Simulation summary

Rb2MgMnF6 (Fm-3m, #225) / r2SCAN+U (remark: the magnetic order is undecided) / largest local moment 4.29 Bohr magnetons / μ0M 0.00 T / energy change from FM to the most stable non-FM ordering 0.0 meV per magnetic atom
SbTe4 (R-3m, #166) / rev-vdW-DF2 / ρ_calc 6.53 g/cm³ / E_compound − E_competing phases 49 meV atom⁻¹ / density of states at the Fermi energy 0.59 per eV per atom
AcTiO3 (Pnma), (100) surface / r2SCAN / E_vac − EF 2.82 eV
BaPt2B2 (I4/mmm) / LDA / magnetic moment per atom 0.00 μ_B/atom